First-principles data

According to DFT (r2SCAN), phosphorus occupying an indium lattice site near the interface of Al$_2$O$_3$ on In-terminated InP(001) (3.0 Å into the InP from interface 1, the upper cation-terminated (001) face of InP against Al2O3, at a site bonded to 4 P) (remark: one site in one model; shallow levels aren't counted; includes a wider rearrangement of the stack) has a stable charge with the Fermi level at the VBM of InP of 2 e and a stable charge with the Fermi level at the CBM of InP of 0.00 e. According to rev-vdW-DF2, CH$_3$CHCH$_2$ adsorbed on the Si/Ti-terminated Ti$_5$Si$_3$(0001) surface (remark: this method missed its lab check on binding energies; the program warned about an electronic state) has a harmonic free energy of adsorption at 10 Pa (200 °C) of -0.58 eV, a harmonic free energy of adsorption at 10 Pa (300 °C) of -0.31 eV and a harmonic free energy of adsorption at 10 Pa (400 °C) of -0.04 eV. At the hybrid DFT (HSE06) level, Ga-site Mg complexed with Ga-site Mn in wurtzite gallium(III) nitride (P6$_3$mc, No. 186) (charge 0, spin 3/2, about Cs symmetry, nucleus: Ga with 4 N at 1.93 to 2.01 Å, 3.18 Å from the atom with the most spin) (remark: the isotropic part lacks core polarization) shows an isotropic ⁶⁹Ga hyperfine coupling a of 17.8 MHz and an axial ⁶⁹Ga hyperfine coupling b (A∥ = a + 2b) of 0.91 MHz. According to hybrid DFT (HSE06), a Se substitutional in cubic carbon (Fd$\bar{3}$m, No. 227) (charge +1, spin 1/2, about Cs symmetry, nucleus: Se with 4 C at 1.79 to 1.84 Å, part of the defect and with the most spin) (remark: the isotropic part lacks core polarization; in a test radical the isotropic part was over 25% off the all-electron value) has a principal ⁷⁷Se hyperfine value (smallest in size) of 1393 MHz, a principal ⁷⁷Se hyperfine value (middle in size) of 1400 MHz and a principal ⁷⁷Se hyperfine value (largest in size) of 1849 MHz. According to PBE0-D3(BJ)/SMD//B3LYP-D4, the aqueous cleavage of the Si-N bond of Si(NHSiH3)2(OH)-NHSiH3 (a cluster model of silicon nitride) by F⁻ with NH4⁺ (3 further explicit waters, etchant at 1 mol/L, its parts already together, associative path) (remark: this method missed its lab check; the change with temperature is unreliable; ωB97M-V's Si-N barriers are far below those from measured etch rates) has a log10 of the Eyring rate per bond in s⁻¹ (80 °C, 1 mol/L of preassociated etchant) of 3.9. At the PBEsol on HSE06 geometries level, Sr on Hf's site next to Ti on Hf's site in monoclinic HfO2 (P21/c) (charge -1, spin 1/2, about C1 symmetry, nucleus: O with 3 Hf at 2.05 to 2.12 Å, 2.68 Å from the atom with the most spin) (remark: this charge is never the stable one) shows an isotropic ¹⁷O hyperfine coupling a of -4.07 MHz, an axial ¹⁷O hyperfine coupling b (A∥ = a + 2b) of -5.69 MHz and a net spin on the atom (in its Voronoi cell) of 0.035 electrons. According to PBEsol on HSE06 geometries, an O vacancy (charge 0; 0.7 Å into the amorphous SiO2 from the interface; nearest its centre are Si at 1.3 Å, Si at 1.4 Å and O at 2.4 Å) in a stack of SiO$_2$ on (001)-oriented Si$_{0.5}$Ge$_{0.5}$ strained to match the silicon lattice (remark: atoms' shifts narrowly missed their lab check; one small model of the interface; the alloy is an ordered stand-in) has an initial-state Ge 2p binding-energy shift caused by the defect (one atom 3.1 Å from the defect's centre) of 0.09 eV, an initial-state O 1s binding-energy shift caused by the defect (one atom 3.4 Å from the defect's centre) of 0.06 eV, an initial-state Si 2p binding-energy shift caused by the defect (one atom 3.4 Å from the defect's centre) of 0.10 eV, an initial-state O 1s binding-energy shift caused by the defect (one atom 3.7 Å from the defect's centre) of 0.05 eV, an initial-state O 1s binding-energy shift caused by the defect (one atom 3.9 Å from the defect's centre) of 0.03 eV and an initial-state Si 2p binding-energy shift caused by the defect (one atom 3.9 Å from the defect's centre) of -0.01 eV. According to r2SCAN on HSE06 geometries, Zr-site Sc complexed with a missing O atom in baddeleyite (zirconium dioxide) (charge 0, spin 1/2, on the O site with 3 Zr at a mean 2.09 Å, about C1 symmetry, nucleus: Zr with 6 O at 2.04 to 2.26 Å, 3.45 Å from the atom with the most spin) (remark: not checked against measurements) has a quadrupole coupling eQVzz/h of ⁹¹Zr of -43.7 MHz.